DFT results

Task: estimate the PBEsol ΔSCF on r2SCAN+rVV10 geometries result for a surface Hf atom (bonded to 6 O, and to Cl of the adsorbate; 1.8 Å below the adsorbate-free surface's top heavy atom) beside intact adsorbed SiMe2Cl2 on OH-terminated m-HfO2(-111) (terminal OH: 2.3 nm⁻², bridging OH: 2.3 nm⁻²) (coverage 0.76 per nm²) (remark: its lab check passed, but had no case like this; partly dissociated, with a bond stretched by over 18%; its calibration, in a metal, may not carry over; at best metastable, as a reacted form is lower; less sure for a transition metal in a compound).
Answer: EB(Hf 4f7/2) (adsorbate-free surface E_vac = 0, calibrated to one experimental line) 21.04 eV